LaVO$_3$ in Pm$\bar{3}$m, at 2 GPa by SCAN -> total magnetic moment per atom 0.40 μB per atom
MnZr$_2$Al in Fm$\bar{3}$m by rSCAN -> total magnetic moment per atom 0.98 μB per atom
KCr3O8 in C2/m, spins ferromagnetic by rSCAN -> total magnetic moment per atom 0.25 μB per atom
HfTi$_2$NbO$_8$ in Imm2 by DFT-HSE06 -> total magnetic moment per atom 0.08 μB per atom
L12 Ni$_3$Ge in Pm$\bar{3}$m, on the lattice of Ni3Si by DFT (LDA) -> total magnetic moment per atom 0.00 μB per atom
TaCo$_4$Al in P$\bar{3}$m1, spins ferromagnetic by DFT-PBEsol -> total magnetic moment per atom 0.29 μB per atom
Gd$_2$TiN$_3$ in Immm, +1% biaxial strain in the (100) plane by DFT-PBEsol -> total magnetic moment per atom 2.31 μB per atom
Na$_8$Ag$_6$Mn$_2$O$_9$ in P$\bar{3}$ by PBE+U -> total magnetic moment per atom 0.00 μB per atom
TlCrSiO$_4$ in P2$_1$3 by PBE+U -> total magnetic moment per atom 0.43 μB per atom
cubic lanthanum orthochromite by MS2 (remark: not the ground state) -> total magnetic moment per atom 0.60 μB per atom
Sr2RuNbO6 in P4/mmm, -2% uniaxial strain along [110] by PW91 -> total magnetic moment per atom 0.12 μB per atom
PtNi$_2$TeO$_6$ in R3, -0.8% uniaxial strain along [11-20] by DFT-PBE -> total magnetic moment per atom 0.40 μB per atom